When V_Si near the SiO<sub>2</sub>/4H-SiC(1-100) interface (4H-SiC region, 3.7 Å from interface no. 1, 4 C in the site's first coordination shell) is calculated with HSE06 (remark: one site in one model; the defect moves or rebonds away from this site), the net spin moment, q = 0 is 2 μ_B, the shortest C-C distance across the vacancy in charge state 0 is 1.56 Å and the largest Hirshfeld atomic magnetic moment, on C, in charge state 0 is 0.47 μ_B.